Within r²SCAN-D4/SMD//B3LYP-D4 with no outer waters, the aqueous conversion of [Cd(C6H4O2)2(H2O)2]²⁻ (distorted trigonal bipyramidal, singlet, ligand bound by 3 phenolic O) to [Cd(C6H4O2)(C6H5O2)(OH)]²⁻ (tetrahedral, singlet, ligand bound by 3 phenolic O, protonated at phenolic O) (balanced by liquid water; ligand, in any protonation state: catecholate) (remark: not checked against measurements) is found to have a standard Gibbs free energy change at 25 °C of 5.4 kJ/mol.

Within r²SCAN-D4/SMD//B3LYP-D4 with no outer waters, the aqueous conversion of [Co(C2H6NO)(H2O)4]²⁺ (octahedral, singlet, ligand bound by 1 alcohol O and 1 amine N) to [Co(C2H6NO)(H2O)4]²⁺ (octahedral, quintet, ligand bound by 1 alcohol O and 1 amine N) (ligand, in any protonation state: ethanolamine) (remark: not checked against measurements) is found to have a standard Gibbs free energy change at 25 °C of 19.4 kJ/mol.